| Compound | Symmetry | Case | measured | Theory | Result |
|---|---|---|---|---|---|
| monoclinic Sn4La3 | P21/m | point defect Ga_Sn (next to 7 La and 2 Sn), 1 in every 16 substituted | - | DFT-PBE | cell length a 4.567 Å; b 15.93 Å; unit-cell edge length c 6.419 Å; average distance from the impurity site to the 9 nearest atoms 3.275 Å; volumetric strain based on volume per atom -0.862 % |
| tetragonal ordered Ge0.5Si0.5O2 | I-4 | - | - | DFT-PBE | cell length a 5.048 Å; unit-cell edge length c 7.503 Å |
| Pb3S2Se | I4/mmm | - | - | DFT (r2SCAN) | cell length a 4.276 Å; unit-cell edge length c 18.13 Å |
| C | - | point defect N_C in a sheet, 1 in every 32 substituted | - | DFT (r2SCAN) | cell length a 2.451 Å; separation of the outermost nuclei along the surface normal 0.000 Å; average distance from the impurity site to the 3 nearest atoms 1.407 Å; ΔA_atom/A_atom -0.395 % |
| K3LiGe4 | Pnma | Ba substituting for K (16-fold site), 1 in 12 | - | DFT-PBEsol | cell length a 7.590 Å; b 9.744 Å; unit-cell edge length c 12.29 Å; average distance from the impurity site to the 16 nearest atoms 3.827 Å; volumetric strain based on volume per atom -0.883 % |
| brookite (TiO2) | - | - | a = 9.19 Å (oP24, on the paper's own axes), density 4.11 g/cm³ (brookite) | DFT-PBEsol | cell length a 5.129 Å; b 9.185 Å; unit-cell edge length c 5.448 Å; D_calc 4.133 g/cm^3; mean nearest-neighbor separation 1.882 Å; minimum interatomic distance 1.864 Å |
| ZnTe | - | point defect P_Te, 1 in every 16 substituted | - | DFT-PBEsol | cell length a 6.008 Å; average distance from the impurity site to the 4 nearest atoms 2.311 Å; volumetric strain based on volume per atom -2.393 % |
| tetragonal AlCo2Ti | P4/mmm | - | - | DFT-PBE | cell length a 4.112 Å; unit-cell edge length c 2.930 Å |
| ZrMoS4 | P-6m2 | Nb substituting for Mo, 25% Nb | - | PBE+D3(BJ) | cell length a 3.363 Å; unit-cell edge length c 11.90 Å; average distance from the impurity site to the 6 nearest atoms 2.481 Å; volumetric strain based on volume per atom 0.838 % |
| tetragonal NbKO3 | P4mm | point defect Cl_O (6-fold site), 1 in every 24 substituted | - | DFT-PBE | cell length a 3.951 Å; unit-cell edge length c 4.654 Å; mean dopant–nearest-neighbour distance 2.614 Å; volumetric strain based on volume per atom 7.873 % |
| Ge2Si | P3m1 | under +4.5% of biaxial strain in the (0001) plane ({111} on the underlying cubic axes) | - | DFT-PBEsol | cell length a 4.138 Å; unit-cell edge length c 9.498 Å |
| tetragonal ordered Zr0.5Ti0.5N | P4/mmm | point defect Hf_Zr, 25% Hf-doped | - | DFT-PBEsol | cell length a 3.114 Å; unit-cell edge length c 4.391 Å; average distance from the impurity site to the 6 nearest atoms 2.178 Å; volumetric strain based on volume per atom -0.587 % |
| fcc Zr | - | - | - | DFT-PBEsol | cell length a 4.464 Å |
| trigonal SnHf2Se6 | P-3m1 | point defect As_Se (site 1 of 3), 1 in every 24 substituted | - | PBE+D3(BJ) | cell length a 3.760 Å; unit-cell edge length c 18.05 Å; average distance from the impurity site to the 3 nearest atoms 2.664 Å; volumetric strain based on volume per atom -1.307 % |
| hexagonal InTiZrC | P-6m2 | - | - | DFT-PBEsol | cell length a 3.222 Å; unit-cell edge length c 14.50 Å |
| CdCl2 | - | 2D form | - | DFT (r2SCAN) | cell length a 3.849 Å; separation of the outermost nuclei along the surface normal 2.889 Å |